Compound  Symmetry  System  Functional  Remark  Result
surface-hydroxylated m-HfO₂(-111) (2.3 OH_t and 2.3 OH_br per nm²)  -  surface Hf atom (bonded to 6 O, and to N of the adsorbate; 1.8 Å below the adsorbate-free surface's top heavy atom; one of 2 alike) beside reacted Zr(NMe2)4 (split into C6H18N3Zr (on Hf and O) and C2H7N (with H from the slab, with no bond to the surface)), at a coverage of 0.76/nm²  r²SCAN on r²SCAN+rVV10 geometries  other products may be lower  Bader charge of Hf (ground state) 2.64 e; Bader charge of Hf (with the core hole, counting its charge) 2.76 e; range of the initial-state Hf 4f7/2 shifts over the like atoms (highest less lowest) 0.09 eV
HfZrO₄ (hafnium zirconate)  No. 7  Al_Zr, ferroelectric orthorhombic phase with alternating (001) planes of Hf and Zr, q = -1  r²SCAN  -  Bader charge of Hf (one atom 4.2 Å from the defect's centre) 2.65 e
one Hf atom on free-standing monolayer 1H-NbS2 with one S vacancy in the upper face  -  where it lands from above  rev-vdW-DF2  -  Bader charge of Hf 1.13 e; Hirshfeld moment of Hf 0.00 μB; net spin moment 0 μB; shortest Hf-S distance 2.40 Å; shortest Hf-Nb distance 2.82 Å
α-cristobalite SiO2(101) with 4.9 single silanols per nm²  -  Hf atom (in Cl3HfMgO; bonded to O and 3 Cl) of the adsorbed product of the step Mg-O-H* + HfCl4 → Mg-O-HfCl3* + HCl (earlier: MgCp2 binds at O-H and loses Cp as CpH, then H2O replaces the grafted group's Cp with OH, releasing CpH), coverage 0.61 per nm²  r²SCAN on r²SCAN+rVV10 geometries  the product may have lower forms  Bader charge of Hf (ground state) 2.35 e; Bader charge of Hf (with the core hole, counting its charge) 2.42 e; adsorbate's gain of Bader electrons with the core hole (which overstates the charge transfer) 0.07